monoclinic gallia, substitutional K on the Ga site, charge +2, spin 2, on the Ga site with 4 O at a mean 1.84 Å, about C1 symmetry, nucleus: O with 2 Ga at 1.85 to 1.87 Å and 1 K at 2.29 Å, 3.77 Å from the atom with the most spin by DD-PBE0 on HSE06 geometries (remark: a lower, rearranged state exists; the ground state is unsure) => isotropic ¹⁷O hyperfine coupling a -16.9 MHz, axial ¹⁷O hyperfine coupling b (A∥ = a + 2b) -25.6 MHz, net spin on the atom (in its Voronoi cell) 0.641 electrons
bare Pnma-NiSi(010) (shortest cell edge along b), Si atom (in C3H10NSi; bonded to N and 3 C) of reacted SiMe3(NHSiMe3) (split into C3H9Si (on Si) and C3H10NSi (on Si)), adsorbed at an areal density of 0.44/nm² by RPBE ΔSCF on r²SCAN+rVV10 geometries (remark: not checked against measurements; the thin slab distorts; the surface is metastable, as it has a lower form; other products may be lower) => core-level Si 2p3/2 binding-energy shift (relative to Si bonded to N and 3 C in gaseous SiMe3(NHSiMe3), after adding the adsorbate-free surface's work function) -0.84 eV
clean (101) surface of anatase TiO2, reaction Ti* + 2 Zn(CH3)2(g) → [2 Zn in Ti's place]* + Ti(CH3)4(g) at a top Ti atom (originally bonded to 5 O), surface area of 1.55 nm² per cell by r²SCAN+rVV10 (remark: not checked against measurements) => reaction energy of the conversion 3.24 eV
InGaZnO4 (amorphous, low density, 5.24 g/cm³), H atom (neighbours Zn at 1.68 Å (which has 3 O), Zn at 1.68 Å (3 O); nearest O at 2.87 and 2.94 Å) at an O vacancy holding one H (charge 0; as H on metal; the missing O was bonded to 1 In and 2 Zn; nearest metals Zn at 1.6 Å, Zn at 2.0 Å, In at 2.1 Å, Zn at 3.8 Å and In at 4.0 Å) by DFT (r2SCAN) (remark: a learned potential made the glass; it may ionize in a larger cell; this form is never the stable one in HSE06) => net s spin on the atom (in its PAW sphere) 0.026 electrons